Simulation summary

Formula; Space group; Case; Method; Remark; Result
tetragonal ordered Ge0.5Si0.5S2; I-4, no. 82; vacancy on the Ge sublattice, at the chemical potential limit most favorable to the defect; r2SCAN with HSE06 band edges; further charges may be stable; "formation energy E_f of the defect with charge +2 for a Fermi level at the top of the valence band 0.22 eV; formation energy E_f of the defect with charge +1 for a Fermi level at the top of the valence band 1.30 eV; formation energy E_f of the defect with charge 0 for a Fermi level at the top of the valence band 2.29 eV; formation energy E_f of the defect with charge -1 for a Fermi level at the top of the valence band 4.82 eV; formation energy E_f of the defect with charge -2 for a Fermi level at the top of the valence band 7.31 eV; formation energy E_f of the defect with charge -4 for a Fermi level at the top of the valence band 14.49 eV"
Ge2ON2; Cmc21; N vacancy, in equilibrium with the phases into which the crystal would decompose; r2SCAN with HSE06 band edges; further charges may be stable; formation energy E_f of the defect with charge -3 for a Fermi level at the top of the valence band 14.93 eV